Calculated properties

Q: What does hybrid DFT (HSE06) give for Pb<sub>7</sub>Sn<sub>3</sub> [C2/m] ((001)-plane biaxial strain: +2%)?
A: The DOS within ~0.2 eV of E<sub>F</sub> is 0.457 states/eV per atom and the avg. in-plane stress (+ = tension) is 1.470 GPa.